DFT results

* SnGeO4 (Cmmm), (110) facet, top layer O, then Ge, from the bulk band edges: HSE06 E_vac − E_CBM 5.98 eV